First-principles data

formula & space group & system & method & remark & transition level above valence band (+1/0) [eV] & transition level below conduction band (+1/0) [eV] \\
\hline
TlSbP2S6 & P21 & O on S's site, site 2a at 0.33 0.42 0.0 & r²SCAN+rVV10 with HSE06 band edges & further charges may be stable & 0.13 & 2.50 \\